{"compound": "Lu3TlC", "space_group": "Pm-3m", "system": "Si substitutional on C, 1 out of 8", "method": "DFT-HSE06", "remark": "doubtful", "density of states within about 0.4 eV of the Fermi level [states/eV per atom]": 0.129}
{"compound": "NbCo2Cu", "space_group": "Fm-3m", "method": "DFT-PBEsol", "density of states within about 0.4 eV of the Fermi level [states/eV per atom]": 0.597}
{"compound": "Ti4NbMo3C4", "space_group": "R3m", "system": "neutral Ti-on-Mo antisite, calculated in a cell of 24 atoms", "method": "r²SCAN+D3(BJ)-ATM", "density of states within about 0.4 eV of the Fermi level [states/eV per atom]": 0.725}
{"compound": "Sr2AuIn6", "space_group": "P-3m1", "method": "DFT-r2SCAN", "density of states within about 0.4 eV of the Fermi level [states/eV per atom]": 0.484}
{"compound": "Ca4Sn2N", "space_group": "I41/amd", "method": "DFT-PBEsol", "density of states within about 0.4 eV of the Fermi level [states/eV per atom]": 0.472}
{"compound": "Zr3Ti3Ge2P", "space_group": "P-62m", "system": "neutral B interstitial, 27-atom cell", "method": "SOGGA11", "density of states within about 0.4 eV of the Fermi level [states/eV per atom]": 0.539}
{"compound": "Ta2AlC MAX phase", "space_group": "P63/mmc", "system": "Mn substituting for Al, 12.5% Mn", "method": "SOGGA", "density of states within about 0.4 eV of the Fermi level [states/eV per atom]": 0.372, "spin polarisation near the Fermi level [%]": 0.05, "net spin moment of the cell [μB]": 3.096, "largest spin moment on one atom [μB]": 3.081}
{"compound": "2H-tantalum diselenide", "space_group": "P63/mmc", "system": "Nb substitutional on Ta, 1 out of 8", "method": "mBEEF", "remark": "doubtful: the cells may differ in a second way, such as a distortion that only some of them made, so their differences needn't come from the stated change", "density of states within about 0.4 eV of the Fermi level [states/eV per atom]": 0.589}
{"compound": "PtAl4Si", "space_group": "R-3m", "system": "neutral Pt monovacancy, calculated in a cell of 24 atoms", "method": "v2-sregTM", "density of states within about 0.4 eV of the Fermi level [states/eV per atom]": 0.317}
{"compound": "SrPtAu11", "space_group": "P-1", "system": "neutral H interstitial, calculated in a cell of 26 atoms", "method": "vdW-DF3-opt1", "density of states within about 0.4 eV of the Fermi level [states/eV per atom]": 0.267}
{"compound": "Ca6InO8", "space_group": "Fm-3m", "system": "neutral B interstitial, calculated in a cell of 30 atoms", "method": "r²SCAN+SOC", "remark": "doubtful: the average over energy may be far from the value at the Fermi level itself, and can even change the other way", "density of states within about 0.4 eV of the Fermi level [states/eV per atom]": 0.086}
{"compound": "La2Pd3AgGe4", "space_group": "C222", "system": "Ga substituting for Ge (site 1 of 3), 1 in 12", "method": "rev-vdW-DF2", "density of states within about 0.4 eV of the Fermi level [states/eV per atom]": 0.481}